{"compound": "C on Si's site near the interface of nitrided SiO2 on the polar faces of 4H-SiC", "system": "6.4 Å into the 4H-SiC from interface 2, the C face, (000-1), of 4H-SiC against nitrided SiO2, at a site bonded to 4 C", "method": "r²SCAN", "remark": "one site in one model; shallow levels aren't counted", "equilibrium defect charge for any Fermi-level position in the band gap of 4H-SiC [e]": 0.00}